Computed values

dissociation step *Ti(NH)Cl$_{4}$ → *TiCl$_{4}$ + *NH on the (100) facet of TiN terminated by both N and Ti
functional: rev-vdW-DF2
remark: the barrier may be too low, as DFT didn't follow the whole path
titanium-nitrogen distance in the activated complex (bond being broken): 3.02 Å
magnitude of the imaginary frequency at the transition state in the rigid-slab approximation: 40 cm-1
net charge on the adsorbate at the saddle point (Bader partitioning): -1.54 e
ΔE$_{ZPE}$‡ for the forward reaction: -0.02 eV